DFT results

* gas-phase oxidative-addition pathway from Mo(CH2CHCHCH2)2 + SiH4 to MoH(CH2CHCHCH2)2(SiH3): ωB97X-D3(BJ) (remark: the bond is only partly broken in the product) Hirshfeld (stockholder) charge of molybdenum in the product 0.44 e
* amorphous In-Ga-O with In:Ga = 3:1, In atom (neighbours O at 2.09, 2.16, 2.18, 2.21 and 2.29 Å; H at 1.92 Å; nearest metal In at 3.15 Å; 1.92 Å from the defect) at an O vacancy holding two H (charge +2; as one H on metal and a hydroxyl; the missing O was bonded to 3 In and 1 Ga; nearest metals In at 2.1 Å, Ga at 2.2 Å, In at 2.2 Å, In at 2.5 Å and In at 3.4 Å): HSE06 ΔSCF on r2SCAN geometries (remark: not checked against measurements; a learned potential made the glass; without the cell's charged background, about 0.2 eV higher per unit of positive charge) In 3d BE shift vs. mean In BE of the defect-free film -0.01 eV
* aqueous-phase [FeCl2(OH)(H2O)2]−, trigonal bipyramidal, quintet: ωB97M-V/SMD//B3LYP-D4 with 12 explicit outer waters total charge on the outer waters from IAO population analysis -0.20 e
* the gas-phase dissociative electron attachment e⁻ + CoCp(CO)(py) → Co(CO)(py) + Cp⁻, py: pyridine: ωB97M-V//ωB97X-D3(BJ) (remark: not checked against measurements; a ground state's spin is unsure) Eth (thermochemical, 0 K) 1.12 eV
* hydroxylated α-Al2O3(1-102) substrate with 4.1 × 10¹⁴ terminal and 4.1 × 10¹⁴ bridging OH groups per cm², Cl atom (bonded to Al of the surface; accepting 2 H bonds from O) of reacted SiH2Cl2 (split into ClH2Si (on O) and Cl (on Al)), surface coverage 0.82 nm⁻²: PBEsol ΔSCF on r2SCAN+rVV10 geometries (remark: not checked against measurements; other products may be lower) Cl 2p3/2 core-level shift (CLS) from the line of Cl bound to Si in gas-phase SiH2Cl2 -2.55 eV
* the reaction SiHCl3* → SiCl3* + H* on Ni/Si-terminated NiSi(111) precovered with 2.6 PF3 per nm², 1.16 nm² cell: harmonic transition-state theory on RPBE//rev-vdW-DF2 (remark: may be too fast, as any rise to the separated fragments isn't counted; the reactant is unbound in this method, so this means little) lg(k_fwd/s⁻¹) at 200 °C -3.0, lg(k_fwd/s⁻¹) at 300 °C -0.4, lg(k_fwd/s⁻¹) at 400 °C 1.4
* thulium-doped Hf0.5Zr0.5O2 in the polar Pca2_1 phase, Tm on 6.25% of cation sites with compensating V_O on 1.56% of O sites, cell and ions relaxed to zero stress, single Hf15Zr15Tm2O63 SQS cell, single-domain state, 1 along the long axis, 3 along P measured from the fluorite phase: HSE (remark: not checked against measurements) piezoelectric tensor component e33 -1.17 C/m2, piezoelectric tensor component e31 -1.57 C/m2, piezoelectric tensor component e32 -1.45 C/m2, piezoelectric tensor component e15 -0.25 C/m2, piezoelectric tensor component e24 0.57 C/m2
* alpha-quartz GeO2 (No. 152), substitutional Y on the Ge site complexed with substitutional Al on the Ge site (YGe–AlGe), most stable geometry for each charge state: DD-r2SCAN (remark: not checked against measurements) relaxation volume in charge state -1 with the Fermi level at the valence band maximum 24.1 Å^3, charge-state -1 relaxation volume, Fermi level pinned to the conduction band edge 16.5 Å^3
* SrF2(s) (Fm-3m), etch reaction SrF2(s) + HBr(g) → SrFBr(g) + HF(g): r2SCAN+rVV10 overall energy of reaction per atom etched 4.17 eV
* Ag GB diffusion, Σ5 (001) twist boundary in fcc Cu: RPBE (remark: the same calculation in r2SCAN missed its lab check) diffusion activation energy along [310], including any defect formation 0.79 eV, diffusion activation energy along [-130], including any defect formation 0.89 eV, activation energy in the easiest direction minus the bulk value -0.76 eV, activation energy in the easiest direction minus the bulk value, plus the segregation energy -1.20 eV
* bare (111) face of Cu2O, O atom (bonded to C, and to 2 Cu of the surface) of intact adsorbed Mo(CO)6, surface coverage 0.81 nm⁻²: r2SCAN on r2SCAN+rVV10 geometries (remark: another termination may be more stable; the surface is metastable, as it has a lower form; partly dissociated, with a bond stretched by over 18%; includes a rearrangement of the slab; a bond of the surface opens) Bader atomic charge q(O) in the electronic ground state -1.19 e
* baddeleyite (ZrO2), substitutional C on the O site (CO), 4-fold Zr-coordinated O site, mean distance 2.21 Å, total magnetic moment 1 μB for q = +1 and 0 μB for q = 0, metastable configuration for q = +1: HISS (remark: one charge is never the lowest (negative U); the host also self-traps holes; such values missed their lab check) emission FWHM at 0 K for hole capture in charge state 0 0.57 eV
* elementary step SiH3CH3* → CH3* + SiH3* over the Si termination of NbSi2(10-12) in the presence of preadsorbed chlorine (9.1 atoms/nm²), slab cell with a surface area of 1.53 nm²: r2SCAN+rVV10//rev-vdW-DF2 (remark: the same calculation in rev-vdW-DF2 missed its lab check on clean surfaces' barriers; the surface itself rearranges; an adsorbed state may be short-lived; the layer has a lower arrangement that the search missed; the layer rearranges into a lower form than its reference; the search may have missed a lower arrangement of the layer; may include a further rebuilding of the surface; only an estimate, as no saddle converged) energy barrier for the surface reaction from the adsorbed initial state 1.40 eV
* tetragonal Ti2N (No. 136), Fe diffusion via vacancies, on the Ti sublattice, in a pair with one Ti vacancy: optB86b-vdW on r2SCAN geometries (remark: not checked against measurements; activation energies built on it missed their lab check) migration barrier within the (001) plane 2.26 eV, upper limit on the migration energy for diffusion in all three dimensions 2.26 eV, energy of the highest solute–vacancy exchange transition state above the lowest-energy solute–vacancy pair 1.96 eV
* ordered Hf0.5Zr0.5O2 (No. 7), substitutional W on the Hf site complexed with substitutional N on the O site (WHf–NO), polar orthorhombic phase, Hf and Zr in alternate (001) planes, charge -1, spin 1, on the O site with 2 Hf and 2 Zr at a mean 2.19 Å, about C1 symmetry, nucleus: Zr with 6 O at 2.07 to 2.27 Å and 1 N at 2.09 Å, 3.4 Å from the atom with the most spin: HSE (remark: hardly checked against measurements for such a metal; the isotropic part is numerically unsure by about 3 MHz; the isotropic part lacks core polarization) ⁹¹Zr isotropic hyperfine coupling constant -4.42 MHz
* Zn_3/β-Si3N4(10-10) with surface NH2 and NH densities of 4.5 and 4.5 nm⁻², respectively, most stable structure located, not reacted with the substrate: GGA-PBEsol (remark: the same calculation in r2SCAN+rVV10 missed its lab check) cluster binding energy per atom vs. separated adatoms on the surface (positive = bound) 0.29 eV, energy to remove one atom from the cluster as an isolated adatom 0.68 eV, per-atom energy with the bulk metal as zero 1.19 eV, mean adsorption energy per atom relative to free atoms (positive = exothermic) 0.40 eV